MgBeTe2 [I-42d], electrons by HSE06 + SOC → maximum PF/τ at 300 K with a Seebeck coefficient of at least 100 μV/K in magnitude 2.6 ×10¹⁰ W/(m K² s), maximum PF/τ at 600 K with a Seebeck coefficient of at least 100 μV/K in magnitude 14 ×10¹⁰ W/(m K² s)
Sb₂SeS₂ [Pnma, no. 62], holes by r²SCAN + SOC (remark: The undoped crystal's own electrons and holes change the coefficient by 10 μV/K or more up to 10¹⁸ per cm³ at 600 K and up to 10¹⁹ at 900 K, and the second set's often at heavier doping and lower temperature too. Those values, of which some even have their sign reversed, hang on the gap, and on giving electrons and holes the same relaxation time. r2SCAN usually makes a gap too narrow. HSE06 gives these bands a gap of 0.73 eV) → maximum PF/τ at 300 K with a Seebeck coefficient of at least 100 μV/K in magnitude 6.0 ×10¹⁰ W/(m K² s), maximum PF/τ at 600 K with a Seebeck coefficient of at least 100 μV/K in magnitude 29 ×10¹⁰ W/(m K² s)
LiTaO₂ [P6₃/mmc, no. 194], holes by HSE06 + SOC → S at carrier concentration 1e+18 cm⁻³ and T = 600 K 542 μV/K, S at carrier concentration 1e+19 cm⁻³ and T = 600 K 346 μV/K, S at carrier concentration 1e+20 cm⁻³ and T = 600 K 164 μV/K, S at carrier concentration 1e+21 cm⁻³ and T = 600 K 67 μV/K
Ca₂MgP₂ [Cmc2₁, no. 36], T = 300 K by r2SCAN → third-order anharmonic force in classically sampled thermal configurations as a percent of the harmonic force 16, Γ_4ph as a percentage of Γ_total for heat-carrying phonons 4, percent of lattice heat conduction due to interband phonon tunneling 5